First-principles data

Zr3MnN in Cmcm / r²SCAN / bare plasma frequency ωpl: 2.55 eV / root-mean-square Fermi velocity: 2.48 ×10⁵ m/s / ρλ: 20.4 ×10⁻¹⁶ Ω m² / minimum unscreened plasma frequency: 1.73 eV / max. plasma freq.: 3.66 eV / ρλ product along the best axis: 11.2 ×10⁻¹⁶ Ω m²
trigonal Nb3Mn8Rh in P3m1 / r²SCAN / bare plasma frequency ωpl: 0.86 eV / root-mean-square Fermi velocity: 0.75 ×10⁵ m/s / ρλ: 55.3 ×10⁻¹⁶ Ω m² / minimum unscreened plasma frequency: 0.84 eV / max. plasma freq.: 0.87 eV / ρλ product along the best axis: 53.5 ×10⁻¹⁶ Ω m²
La8RhAu5 in I-4 / r²SCAN / bare plasma frequency ωpl: 1.66 eV / root-mean-square Fermi velocity: 1.57 ×10⁵ m/s / ρλ: 30.3 ×10⁻¹⁶ Ω m² / minimum unscreened plasma frequency: 1.56 eV / max. plasma freq.: 1.71 eV / ρλ product along the best axis: 29.2 ×10⁻¹⁶ Ω m²
monoclinic EuBrCl2 in Pm / r2SCAN+rVV10 / bare plasma frequency ωpl: 0.27 eV / root-mean-square Fermi velocity: 0.49 ×10⁵ m/s / ρλ: 369 ×10⁻¹⁶ Ω m² / minimum unscreened plasma frequency: 0.17 eV / max. plasma freq.: 0.34 eV / ρλ product along the best axis: 244 ×10⁻¹⁶ Ω m²
tetragonal Hf3Co2Zn in P4/mmm / r²SCAN / bare plasma frequency ωpl: 2.55 eV / root-mean-square Fermi velocity: 3.61 ×10⁵ m/s / ρλ: 30.0 ×10⁻¹⁶ Ω m² / minimum unscreened plasma frequency: 0.91 eV / max. plasma freq.: 3.05 eV / ρλ product along the best axis: 21.3 ×10⁻¹⁶ Ω m²
monoclinic CuAu3Al in C2/m / r²SCAN / bare plasma frequency ωpl: 6.99 eV / root-mean-square Fermi velocity: 10.2 ×10⁵ m/s / ρλ: 10.7 ×10⁻¹⁶ Ω m² / minimum unscreened plasma frequency: 6.54 eV / max. plasma freq.: 7.56 eV / ρλ product along the best axis: 9.74 ×10⁻¹⁶ Ω m²
hexagonal Ba3Sr2InAl5 in P-6m2 / r²SCAN / bare plasma frequency ωpl: 2.26 eV / root-mean-square Fermi velocity: 3.49 ×10⁵ m/s / ρλ: 37.6 ×10⁻¹⁶ Ω m² / minimum unscreened plasma frequency: 1.98 eV / max. plasma freq.: 2.39 eV / ρλ product along the best axis: 33.5 ×10⁻¹⁶ Ω m²
tetragonal PaPSe in I4/mmm / r²SCAN / bare plasma frequency ωpl: 2.12 eV / root-mean-square Fermi velocity: 2.33 ×10⁵ m/s / ρλ: 28.5 ×10⁻¹⁶ Ω m² / minimum unscreened plasma frequency: 0.70 eV / max. plasma freq.: 2.55 eV / ρλ product along the best axis: 20.1 ×10⁻¹⁶ Ω m²